Computed values

When an N atom (bonded to 1 H at 1.00 Å and 3 Ga at 1.96 Å; bonded to the added H; 3.9 Å into the GaN from the interface at the Ga face (0001) of GaN) at interstitial H (charge +1; 5.0 Å into the GaN from the interface at the Ga face (0001) of GaN) in a stack of pseudomorphic Al0.25Ga0.75N on GaN(0001) is calculated with HSE06 (remark: one small model of the interface; the alloy is an ordered stand-in), the intrinsic-atomic-orbital (IAO) charge of N (ground state) is -0.79 e.

When an added N atom (bonded to 2 Al at 1.84 to 2.32 Å and 3 Zn at 1.90 to 2.15 Å; 0.1 Å into the amorphous InGaZn4O7 from the interface) at an O vacancy with 2 N in place of 2 O beside it (charge 0; 0.7 Å into the amorphous Al2O3 from the interface) in a stack of amorphous Al<sub>2</sub>O<sub>3</sub> film on amorphous InGaZn<sub>4</sub>O<sub>7</sub> is calculated with HSE06 (remark: one small model of the interface; includes a wider rearrangement of the stack; atoms move off their sites), the intrinsic-atomic-orbital (IAO) charge of N (ground state) is -1.48 e.